Task: estimate the HSE06 result for a (110)-oriented surface of AgMg2GaSe4 [I-42m, no. 121] (AgGaSe2 termination above Se, from the bulk band edges).
Answer: ionization potential 6.57 eV

Task: estimate the r2SCAN+rVV10 with HSE06 band edges result for As on S's site in Ta2Sb2S7 [Imm2] (site 4d at 0 0.31 0.18).
Answer: charge-state transition level (0/-) referenced to the VBM 0.09 eV and charge-state transition level (0/-) under the CBM 0.57 eV

Task: estimate the r2SCAN+rVV10 with HSE06 band edges result for a vacant cadmium site (Va_Cd) in MgCdTe2 [Pmc21, no. 26] (in the growth environment that most promotes this defect) (remark: further charges may be stable).
Answer: formation energy (charge +4, Fermi level at VBM) 2.60 eV, formation energy (charge +3, Fermi level at VBM) 1.90 eV, formation energy (charge +2, Fermi level at VBM) 1.66 eV, formation energy (charge 0, Fermi level at VBM) 2.41 eV, formation energy (charge -1, Fermi level at VBM) 2.69 eV and formation energy (charge -2, Fermi level at VBM) 3.81 eV

Task: estimate the r2SCAN with HSE06 band edges result for a selenium dopant on a bromine site (Se_Br) in SrBiO2Br [Cmcm, no. 63].
Answer: charge-state transition level (+/0) referenced to the VBM 0.54 eV, charge-state transition level (+/0) under the CBM 3.72 eV, charge-state transition level (0/-) referenced to the VBM 1.17 eV and charge-state transition level (0/-) under the CBM 3.08 eV